At the MS2 level, HfNbCN (P4/mmm) shows a volume of 11.4 Å³/atom.